MoO2Cl2 adsorbed on a full inhibitor layer of phenylphosphonic acid (bound by PhPO3H2 + OH* → PC6H6O3* + H2O; 3.4 per nm²), less one molecule per cell, on a-SiO2 with a surface OH coverage of 4.1 per nm² (1.45 nm² periodic slab model) was studied in transition-state theory on r2SCAN+rVV10 (remark: not checked against measurements; one patch of a glass that a learned potential made; the slab has a lower form; with estimated vibrations), where its activation energy of non-dissociative desorption at 400 °C (Arrhenius) equals 1.36 eV, its log10 of the desorption prefactor of the molecularly adsorbed species in s⁻¹ at 400 °C equals 18.1, its log10 of the rate constant for non-dissociative desorption in s⁻¹ at 250 °C equals 5.0, its log10 of the rate constant for non-dissociative desorption in s⁻¹ at 400 °C equals 7.9 and its log10 of the rate constant for non-dissociative desorption in s⁻¹ at 550 °C equals 9.8. Within transition-state theory on r2SCAN+rVV10, trihydrido(trimethylamine)aluminium adsorbed on clean TiN(100) (1.16 nm² periodic slab model) (remark: not checked against measurements; its electronic state is in doubt) is found to have an activation energy of non-dissociative desorption at 250 °C (Arrhenius) of 1.99 eV, a log10 of the desorption prefactor of the molecularly adsorbed species in s⁻¹ at 250 °C of 17.8, a log10 of the rate constant for non-dissociative desorption in s⁻¹ at 150 °C of -6.0, a log10 of the rate constant for non-dissociative desorption in s⁻¹ at 250 °C of -1.4, a log10 of the rate constant for non-dissociative desorption in s⁻¹ at 350 °C of 1.7 and a log10 of the rate constant for non-dissociative desorption in s⁻¹ at 450 °C of 3.9. Within transition-state theory on r2SCAN+rVV10, HfCl4 adsorbed on a full inhibitor layer of imidazole (bound by imidazole → C3H3N2* + ½ H2; 6.1 per nm²), less one molecule per cell, on clean Cu(111) (1.48 nm² periodic slab model) (remark: not checked against measurements; with estimated vibrations) is found to have an activation energy of non-dissociative desorption at 250 °C (Arrhenius) of 0.81 eV, a log10 of the desorption prefactor of the molecularly adsorbed species in s⁻¹ at 250 °C of 16.8, a log10 of the rate constant for non-dissociative desorption in s⁻¹ at 150 °C of 7.2, a log10 of the rate constant for non-dissociative desorption in s⁻¹ at 250 °C of 9.1 and a log10 of the rate constant for non-dissociative desorption in s⁻¹ at 350 °C of 10.3. Within transition-state theory on r2SCAN+rVV10, HfCl4 adsorbed on a full inhibitor layer of phenol (bound by phenol → C6H5O* + ½ H2; 2.7 per nm²) on clean W(110) (1.48 nm² periodic slab model) (remark: not checked against measurements; with estimated vibrations) is found to have an activation energy of non-dissociative desorption at 250 °C (Arrhenius) of 0.72 eV, a log10 of the desorption prefactor of the molecularly adsorbed species in s⁻¹ at 250 °C of 17.8, a log10 of the rate constant for non-dissociative desorption in s⁻¹ at 150 °C of 9.2, a log10 of the rate constant for non-dissociative desorption in s⁻¹ at 250 °C of 10.9 and a log10 of the rate constant for non-dissociative desorption in s⁻¹ at 350 °C of 12.0. Within transition-state theory on rev-vdW-DF2//r2SCAN+rVV10, tricarbonyl(trimethylenemethane)ruthenium adsorbed on a full inhibitor layer of butanethiol (bound by BuSH + F* → C4H9S* + HF; 4.2 per nm²) on F-terminated amorphous HfO2 (6.7 F nm⁻²) (1.19 nm² periodic slab model) (remark: not checked against measurements; one patch of a glass that a learned potential made; the slab has a lower form; with estimated vibrations) is found to have an activation energy of non-dissociative desorption at 250 °C (Arrhenius) of 0.49 eV, a log10 of the rate constant for non-dissociative desorption in s⁻¹ at 150 °C of 11.7 and a log10 of the rate constant for non-dissociative desorption in s⁻¹ at 250 °C of 12.8. Tetrakis(ethylmethylamido)hafnium adsorbed on H/Si(110) (1 H on each first-layer Si) (1.25 nm² periodic slab model) was studied in transition-state theory on HSE06-D3(BJ)//r2SCAN+rVV10 (remark: not checked against measurements; crowded by its periodic images), where its activation energy of non-dissociative desorption at 250 °C (Arrhenius) equals 0.79 eV, its log10 of the rate constant for non-dissociative desorption in s⁻¹ at 150 °C equals 9.4, its log10 of the rate constant for non-dissociative desorption in s⁻¹ at 250 °C equals 11.3 and its log10 of the rate constant for non-dissociative desorption in s⁻¹ at 350 °C equals 12.5. Within transition-state theory on r2SCAN+rVV10, tetrakis(dimethylamido)hafnium adsorbed on a full inhibitor layer of (dimethylamino)trimethylsilane (bound by SiMe3(NMe2) → SiC5H14N* + ½ H2; 2.2 per nm²) on clean Ru(10-10) (0.92 nm² periodic slab model) (remark: not checked against measurements; crowded by its periodic images; its electronic state is in doubt; r2SCAN+rVV10's magnetism here may be an artefact; the inhibitors move aside, over an unknown barrier; with estimated vibrations) is found to have an activation energy of non-dissociative desorption at 250 °C (Arrhenius) of 1.00 eV, a log10 of the desorption prefactor of the molecularly adsorbed species in s⁻¹ at 250 °C of 19.1, a log10 of the rate constant for non-dissociative desorption in s⁻¹ at 150 °C of 7.1, a log10 of the rate constant for non-dissociative desorption in s⁻¹ at 250 °C of 9.4 and a log10 of the rate constant for non-dissociative desorption in s⁻¹ at 350 °C of 11.0.